Computed values

Q: What does DFT-r2SCAN give for an O atom (bonded to 1 In, 2 Ga and 1 Zn; 3.07 Å from the defect) at interstitial H (charge -1; as H on metal; nearest metals In at 1.9 Å, In at 2.2 Å, Ga at 2.6 Å, Ga at 2.6 Å and Zn at 2.8 Å) in InGaZnO4 in the amorphous state (remark: such values missed their lab check; a learned potential made the glass; usually not the lowest form at this charge)?
A: The quadrupole coupling C_Q of ¹⁷O is -3.43 MHz and the field-gradient asymmetry η is 0.62.